According to r²SCAN on r²SCAN+rVV10 geometries, the reaction Si-O + H2S → Si-SH + H-O of one molecule with one Si-O bond in a-SiO2 (one bond chosen as representative, 1.62 Å long, coordination 4 O at the attacked Si and 2 Si at the leaving O, angle at that O 142°) (remark: not checked against measurements; a learned potential made the glass) has an initial-state energy (molecule next to the bond) referenced to the free gas and the bare glass of -0.02 eV.

At the scalar-relativistic MP2 level, a free pair of neutral selenium and platinum atoms (energies in the center-of-mass system, collision at zero impact parameter, lowest state found) (remark: not checked against measurements; lacks spin-orbit coupling, which matters here) shows a minimum interatomic separation R_min in a collision at 1 eV of 1.721 Å, a minimum interatomic separation R_min in a collision at 3 eV of 1.672 Å, a minimum interatomic separation R_min in a collision at 10 eV of 1.556 Å, a minimum interatomic separation R_min in a collision at 30 eV of 1.386 Å and a minimum interatomic separation R_min in a collision at 100 eV of 1.154 Å.

According to r²SCAN with semicore states, a Zn atom (bonded to 4 O at 1.87 to 2.15 Å) in amorphous InGaZnO4 (defect-free, quenched sample 1) (remark: such values missed their lab check; a learned potential made the glass) has a QCC C_Q for Zn-67 of 33.3 MHz.

According to r2SCAN meta-GGA, W_Ga-F complex near the a-Al2O3/a-InGaZnO4 interface (within non-crystalline InGaZnO4, 0.5 Å from interface no. 1) (remark: one site in one model; includes a wider rearrangement of the stack; not checked against measurements) has a fluorine binding energy (positive when bound, relative to the free atom) for a charge-conserving reaction at q = +2 of 5.61 eV, a fluorine binding energy (positive when bound, relative to the free atom) for EF at the top of the valence band of amorphous InGaZnO4 of 2.66 eV, a F binding energy with EF at midgap of a-InGaZnO4 (free-atom reference, positive = bound) of 3.41 eV and a binding energy of F relative to a free F atom (positive if bound), Fermi level at the CBM of amorphous InGaZnO4 of 4.17 eV.

At the PBEsol on r²SCAN+rVV10 geometries level, rutile TiO2 with 2 Ti replaced by Al and 1 oxygen vacancy in a supercell of 16 formula units (energetically preferred among sampled configurations, (110) thin film coherent with RuO2, Cm structure, axes a ≤ b of the rutile parent cell) (remark: this method missed its lab check; the rutile cell can't hold a distortion that may lower it; for one orientation of the dopants) shows an aa component of the electronic dielectric tensor of 6.36, a b-axis optical permittivity of 6.36 and a clamped-ion dielectric constant in the c direction of 7.10.

At the ωB97M-V without VV10//ωB97X-D3(BJ) level, gaseous CBrI (name: bromoiodomethylene) shows a dipole moment of 1.24 D.

According to ωB97M-V//ωB97X-D3(BJ), the gas-phase dissociative ionization e⁻ + SiMe(NCO) → Si(NCO) + CH3⁺ + 2 e⁻ (remark: not checked against measurements) has an Eth (thermochemical, 0 K) of 12.92 eV.

According to ωB97M-V/C-PCM//B3LYP-D4, the aqueous etch step in which water breaks the Si-O bond of the Al-silicate cluster Si(OH)3-OAl(OH)2(H2O) with the aid of H3PO4 (associative attack at 1 molar etchant, with 3 more water molecules included explicitly) (remark: this method missed its lab check; the change with temperature is unreliable; the metal has fewer neighbors than in many solids, so may react far more easily than its film; the metal may hold too few waters; forms with a further bridge, which can be much lower, were left out) has a log10 of the per-bond transition state theory rate in s⁻¹ at 80 °C in 1 M etchant of 0.6 and a log10 of the per-bond transition state theory rate in s⁻¹ at 160 °C in 1 M etchant of 0.5.

At the HSE06 on r²SCAN geometries level, an O atom (bonded to 4 Zn; 2.99 Å from the defect) at interstitial H (charge -1; as H on metal; nearest metals Zn at 1.7 Å, Zn at 1.7 Å, Ga at 2.6 Å, Zn at 2.7 Å and Ga at 3.0 Å) in amorphous In-Ga-Zn oxide (In:Ga:Zn = 1:3:6) (remark: such values missed their lab check; a learned potential made the glass; usually not the lowest form at this charge; the sign means little, as η is near 1) shows a ¹⁷O quadrupolar coupling constant C_Q of 2.54 MHz.

According to transition-state theory on HSE06-D3(BJ)//r²SCAN+rVV10, the reaction C5H9O2* + H2 → tBuCOOH + H* at a full inhibitor layer of pivalic acid (bound by tBuCOOH + OH* → C5H9O2* + H2O; 3.6 per nm²) on amorphous Al2O3 surface with an OH density of 7.2 nm⁻² (10 Pa gas pressure, 1.11 nm² cell) (remark: r2SCAN+rVV10 missed its lab check on layers' densities and losses; one patch of a glass that a learned potential made; the slab has a lower form) has an Arrhenius activation energy of the gaseous product's desorption step, 250 °C of 1.13 eV and a decadic logarithm of the rate constant for release of the gaseous product from the surface in s⁻¹ at 250 °C of 8.4.

According to ωB97M(2)//PBE0-D3(BJ), the gas-phase reaction Co(EtCp)2 → Co + [CH3][CH2][C]1[CH][CH][CH][CH]1[CH]1[CH][CH][CH][C]1[CH2][CH3] (remark: the same calculation in ωB97M-V missed its lab check on main-group barriers; the saddle lies below the separated products; a ground state's spin is unsure; a bond opens before this saddle, over an unknown barrier; the products need a change of spin) has an activation enthalpy at 298 K (one step) of 318.2 kJ/mol.

According to DFT (PBEsol), Mn substituting for Al at the (211) twin boundary in θ-CuAl2 (with 1.36 solute atoms per square nanometre) (remark: not checked against measurements; may include another fault beside the boundary) has a most-stable-site segregation energy, bulk CuAl2 same-site reference, negative when bound of -0.47 eV.